Computed values

compound	symmetry	case	method	remark	surface energy γ [J/m^2]
MoPtNi	Imm2, no. 44	(100) face, 5.4 Å film	PBEsol	-	2.67
rock-salt MgS	Fm-3m	(001) surface, 7.8 Å film	BLYP	-	0.34
Ti2Mo2CN	I-4m2, no. 119	(100) face, 4.2 Å film	LDA	doubtful: it includes the strain energy of another functional's geometry	2.36
ordered PbSe0.5Te0.5	R-3m, no. 166	(11-20) face, 6.8 Å film	LDA	doubtful: it includes the strain energy of another functional's geometry	0.69